Computed values

| crystal | space group | case | theory | result |
|---|---|---|---|---|
| AuCs<sub>4</sub>H<sub>3</sub> | Fmmm, No. 69 | Fmmm ordering | HSE | volume 38.2 Å³/atom |
| PdSc<sub>2</sub>Zr | P4/mmm, No. 123 | - | MACE-MPA-0 (machine-learned potential) | volume 20.6 Å³/atom |
| AlNbTi<sub>2</sub> | P4/mmm, No. 123 | - | GGA-PBEsol | elastic constant C13 95.05 GPa; elastic constant C33 188.3 GPa; elastic constant C44 68.25 GPa; Poisson's ratio (Hill average) 0.314; longitudinal speed of sound in a polycrystal 6.088 km/s; transverse speed of sound in a polycrystal 3.171 km/s |
| Co<sub>2</sub>MgPb | P4/mmm, No. 123 | - | mBEEF | volume 14.5 Å³/atom |
| TaV<sub>4</sub>Zr | I2<sub>1</sub>2<sub>1</sub>2<sub>1</sub>, No. 24 | - | MS-B86bl | density of states within about 0.4 eV of the Fermi level 1.425 states/eV per atom |
| Co5PtCu | I4mm | +1.5% shear strain between [110] and [001] | EAM (force field) | energy relative to the unstrained cell 0.790 meV/atom; shear stress 1.440 GPa |
| ε-bismuth oxide | - | biaxial ε<sub>∥</sub> = -1.2%, (001) plane | GGA-PBEsol | mean electron effective mass 0.52 m_e |
| MgIn2Se4 | P-42m | - | HSE06+D3 | calculated smallest direct gap 2.097 eV; energy relative to the R-3m structure 1.10 meV/atom |
| Cs<sub>2</sub>FH<sub>5</sub>Sn | I4mm, No. 107 | - | GGA-PBEsol | median energy of the optical transitions 7.396 eV; hole mass (harmonic mean over directions) 1.341 m_e |
| Ca3Ga2O6 | I4/mmm | - | GGA-PBEsol | onset of strong absorption (10 per μm) 4.385 eV; reflectance at 589 nm 13.37 %; refractive index at 589 nm 2.153; extinction coefficient at 589 nm 0.000; refractive index at 193 nm 2.642; extinction coefficient at 193 nm 0.813 |
| Fe3CoPdMn | P3m1 | - | HSE | net magnetic moment 2.58 μB/atom |
| Ge<sub>5</sub>N<sub>8</sub>Sn | F-43m, No. 216 | - | HSE | calculated smallest direct gap 3.264 eV; hole mass (harmonic mean over directions) 0.870 m_e; shear modulus (Hill average) 153.1 GPa; Young's modulus (Hill average) 379.8 GPa; elastic constant C11 365.7 GPa; elastic constant C12 183.0 GPa |